{"formula": "orthorhombic MnCoRhSn", "sg": "Pmmm", "xc": "HSE06 hybrid DFT", "remark": "doubtful: it relaxed to a cell whose proportions differ from the given one's by over 8%", "frequency of the lowest Γ-point optical mode (negative values denote imaginary frequencies) [1/cm]": 107.4}